DFT results

Q: What does DFT (LDA) give for Y₃Cu [P4/mmm, No. 123]?
A: The theoretical band-gap energy is 0.00 eV.

Q: What does DFT-HSE06 give for Co₂HfGa [P4/mmm, No. 123] (ε_biax = -3% in the (001) plane)?
A: The theoretical band-gap energy is 0.00 eV.